At the DFT-HSE06 level, Ge on Zr's site next to Sc on Zr's site in monoclinic ZrO2 in P21/c (charge 0, spin 1/2, about C1 symmetry, nucleus: Sc with 6 O at 2.05 to 2.28 Å, part of the defect, 2.85 Å from the atom with the most spin) (remark: transition-metal guests' couplings missed their lab check; a lower, rearranged state exists) shows an isotropic component of the ⁴⁵Sc hyperfine interaction of 0.74 MHz and an axial ⁴⁵Sc HFC parameter b (A∥ = A_iso + 2b) of 1.38 MHz.
According to r2SCAN on HSE06 geometries, a Ta_{Hf}-Sc_{Hf} pair in hafnia in Pca2₁ (charge -1, spin 1/2, about C1 symmetry, nucleus: Sc with 7 O at 2.12 to 2.34 Å, part of the defect, 3.67 Å from the atom with the most spin) (remark: transition-metal guests' couplings missed their lab check; the electron may be partly the host's own) has an isotropic component of the ⁴⁵Sc hyperfine interaction of 0.29 MHz and an axial ⁴⁵Sc HFC parameter b (A∥ = A_iso + 2b) of 0.42 MHz.
At the PBEsol on HSE06 geometries level, a v_{O}-Sc_{Hf} pair in HZO in Pc (polar orthorhombic phase, Hf and Zr in alternate (001) planes, charge +2, spin 1/2, on the O site with 2 Hf and 1 Zr at a mean 2.11 Å, about C1 symmetry, nucleus: Sc with 6 O at 2.05 to 2.24 Å, part of the defect, 2.24 Å from the atom with the most spin) (remark: transition-metal guests' couplings missed their lab check) shows an isotropic component of the ⁴⁵Sc hyperfine interaction of -6.46 MHz and an axial ⁴⁵Sc HFC parameter b (A∥ = A_iso + 2b) of 1.09 MHz.
At the PBEsol on HSE06 geometries level, a Sc_{Si}-P_{Si} pair in 4H-silicon carbide (4H polytype, charge +1, spin 1/2, on the quasi-cubic site of Si and the quasi-cubic site of Si, about C1 symmetry, nucleus: Sc with 5 C at 2.09 to 2.93 Å, part of the defect, 2.15 Å from the atom with the most spin) (remark: transition-metal guests' couplings missed their lab check; rough, as it's sensitive to the k-mesh) shows an isotropic component of the ⁴⁵Sc hyperfine interaction of -9.71 MHz and an axial ⁴⁵Sc HFC parameter b (A∥ = A_iso + 2b) of 23.7 MHz.
At the DD-PBE0 on HSE06 geometries level, a Nᵢ-Sc_{Ga} pair in wurtzite gallium(III) nitride in P6₃mc (charge 0, spin 1/2, about C1 symmetry, nucleus: Sc with 5 N at 2.01 to 2.16 Å, part of the defect, 2.01 Å from the atom with the most spin) (remark: transition-metal guests' couplings missed their lab check) shows an isotropic component of the ⁴⁵Sc hyperfine interaction of -10.9 MHz and an axial ⁴⁵Sc HFC parameter b (A∥ = A_iso + 2b) of 2.88 MHz.
According to r2SCAN on HSE06 geometries, Sc on Mg's site next to a vacancy of Mg in MgO in Fm-3m (charge +1, spin 1, about C2v symmetry, nucleus: Sc with 6 O at 2.04 to 2.18 Å, part of the defect, 4.6 Å from the atom with the most spin) (remark: transition-metal guests' couplings missed their lab check; HSE06, which gave the structure, may spread the hole too far) has an isotropic component of the ⁴⁵Sc hyperfine interaction of -0.14 MHz and an axial ⁴⁵Sc HFC parameter b (A∥ = A_iso + 2b) of 0.15 MHz.
At the DFT-HSE06 level, a Zr_{Al}-Sc_{Al} pair in w-aluminum nitride (charge 0, spin 1/2, about C1 symmetry, nucleus: Sc with 4 N at 2.05 to 2.10 Å, part of the defect, 3.02 Å from the atom with the most spin) (remark: transition-metal guests' couplings missed their lab check; the orbital term is left out, and may be large) shows an isotropic component of the ⁴⁵Sc hyperfine interaction of 14.5 MHz and an axial ⁴⁵Sc HFC parameter b (A∥ = A_iso + 2b) of 29.0 MHz.